{"formula": "ReNi2Si", "sg": "Fm-3m", "xc": "GGA-PBEsol", "remark": "doubtful", "net spin moment [Bohr magnetons per atom]": 0.09}
{"formula": "Ir3Co3Al2", "sg": "P-6m2", "xc": "r²SCAN", "net spin moment [Bohr magnetons per atom]": 0.86}
{"formula": "Mn2SnS4", "sg": "Cmmm", "case": "+1.2% biaxial strain in the (001) plane", "xc": "GGA-PBEsol", "net spin moment [Bohr magnetons per atom]": 0.00}
{"formula": "Co3Pt2Cu3", "sg": "P4mm", "xc": "GGA-PBEsol", "net spin moment [Bohr magnetons per atom]": 0.72}
{"formula": "Cs2KHoCl6", "sg": "Fm-3m", "xc": "GGA-PBEsol", "net spin moment [Bohr magnetons per atom]": 0.40}
{"formula": "MnFeW2O8", "sg": "C2/m", "xc": "PBE+U", "net spin moment [Bohr magnetons per atom]": 0.75}
{"formula": "stannite-type Cu2MnSnSe4", "xc": "GGA-PBE", "net spin moment [Bohr magnetons per atom]": 0.59}
{"formula": "V2RuFe", "sg": "P4/mmm", "case": "+1.6% biaxial strain in the (100) plane", "xc": "GGA-PBE", "net spin moment [Bohr magnetons per atom]": 0.31}
{"formula": "cubic perovskite KNiF3", "sg": "Pm-3m", "case": "+3% biaxial strain in the (001) plane", "xc": "PBEsol+U", "net spin moment [Bohr magnetons per atom]": 0.00}
{"formula": "B2 CoFe", "sg": "Pm-3m", "measured": "saturation moment per atom 2.4 μB (nearly complete atomic order)", "xc": "AM05", "net spin moment [Bohr magnetons per atom]": 2.24}
{"formula": "FeNi2Ge", "sg": "P4/mmm", "case": "-2% biaxial strain in the (001) plane", "xc": "LDA (VWN)", "remark": "not the ground state", "net spin moment [Bohr magnetons per atom]": 0.55}
{"formula": "Mn3Co2Ni", "sg": "P4/mmm", "xc": "GGA-PBE", "net spin moment [Bohr magnetons per atom]": 2.14}
{"formula": "CrAl4B10", "sg": "P6/mmm", "xc": "GGA-PBE", "net spin moment [Bohr magnetons per atom]": 0.12}
{"formula": "ordered MnS0.5Te0.5", "sg": "P3m1", "case": "on the lattice of Cd2STe", "xc": "GGA-PBEsol", "net spin moment [Bohr magnetons per atom]": 2.48}
{"formula": "Na8Mn5O10", "sg": "Cm", "xc": "r²SCAN", "net spin moment [Bohr magnetons per atom]": 0.74}
{"formula": "IrCo2", "sg": "I4/mcm", "xc": "r²SCAN", "net spin moment [Bohr magnetons per atom]": 1.54}